DFT-PBEsol run on Sr3Au2Sn3Pb in P1, triclinic, Cm order with 67% unlike pairs finished: electronic DOS in a window of about ±0.4 eV centered on the Fermi energy = 0.396 states/eV per atom, relative energy taking the Cm atomic ordering with 33% unlike-species pairs as zero = -8.778 meV per atom
DFT-PBEsol run on TiZr8 in P6/mmm (remark: without LO-TO splitting) finished: ω_max(Γ) = 184 1/cm
hybrid DFT (HSE06) run on La2HfN2S2 in I4/mmm, tetragonal finished: calculated direct gap Eg,dir = 1.811 eV
B3LYP run on BiPTe2S4 in P1, triclinic finished: calculated bandgap = 2.23 eV
DFT-PBEsol run on In2Ga3N3Sb2 in R3m, rhombohedral finished: formation energy = -0.09 eV per atom
mBEEF run on Mg3P2 in C2/m, -0.8% biaxial strain in the (001) plane finished: energy relative to the unstrained structure = 1.191 meV per atom, average in-plane stress (σxx + σyy)/2 (tensile > 0) = -1.168 GPa
MGGAC run on Nb3Cr5 in Cmmm, on the lattice of V3Cr5 finished: calculated bandgap = 0.00 eV
DFT (r2SCAN) run on AgCu2AsTe4 in I-42m finished: volume per atom = 28.0 Å3/atom
MS2 run on ZrNi2Cu in I4/mmm finished: calculated bandgap = 0.00 eV
DFT-PBEsol run on In4Al2NP5 in Pm, monoclinic finished: formation energy = -0.23 eV per atom
mTASK run on Al2Se3S2 in Cm, monoclinic, on the lattice of Ga2Se3S2 finished: harmonic average of the effective mass of holes over crystal directions = 1.535 m_0
DFT (r2SCAN) run on PdAuSn6 in R-3, rhombohedral finished: crystallographic density Dx = 8.476 g cm⁻³, mean nearest-neighbour distance = 2.696 Å, lattice parameter a = 6.590 Å, unit cell dimension c = 15.87 Å, mean distance between the palladium site and the 6 closest atoms = 2.681 Å
DFT (r2SCAN) run on Zr3IrCoNiAl3 in P-6, hexagonal, +3.6% biaxial strain in the (0001) plane, other dimensions held finished: electronic DOS in a window of about ±0.2 eV centered on the Fermi energy = 0.505 states/eV per atom, average in-plane stress (σxx + σyy)/2 (tensile > 0) = 10.46 GPa
mBEEF run on Al5Ga3P4As4 in P1, triclinic, -1.5% uniaxial strain along [100] finished: electronic DOS in a window of about ±0.4 eV centered on the Fermi energy = 0.263 states/eV per atom
DFT (r2SCAN) run on TiNb3Pd12 in P-3m1, trigonal, on the lattice of Zr3TiPd12 finished: mean nearest-neighbour distance = 2.795 Å, mean distance between the niobium site and the 12 closest atoms = 2.810 Å
DFT-PBEsol run on La2CoNiC in P4/mmm, tetragonal (remark: without LO-TO splitting) finished: ω_max(Γ) = 843 1/cm
DFT-PBEsol run on FeGa4Al in I4/mcm, tetragonal, +3% uniaxial strain along [110] finished: volume per atom = 15.5 Å3/atom
SCAN+rVV10 run on trirutile MgTa2O6 finished: harmonic average of the effective mass of holes over crystal directions = 1.972 m_0
AM05 run on Ca2Ni3CuSnSi in P3m1, trigonal finished: volume per atom = 18.2 Å3/atom
AM05 run on Mo2S3 in P21/m, monoclinic (remark: doubtful: the average over energy may be far from the value at the Fermi level itself, and can even change the other way) finished: electronic DOS in a window of about ±0.2 eV centered on the Fermi energy = 0.447 states/eV per atom
r2SCAN+rVV10 run on Zr6CO2 in P-31m, trigonal, on the lattice of Ti6CO2 finished: electronic DOS in a window of about ±0.2 eV centered on the Fermi energy = 0.760 states/eV per atom
mTASK run on C14H4S12 in P-1, triclinic (remark: doubtful) finished: electron effective mass m* = 2.46 m_0
DFT-PBEsol run on VCr7 in I4/mmm, tetragonal finished: volume per atom = 11.3 Å3/atom
DFT (r2SCAN) run on Mg4ZnSSe4 in P1, -1% uniaxial strain along [001] finished: volume per atom = 24.6 Å3/atom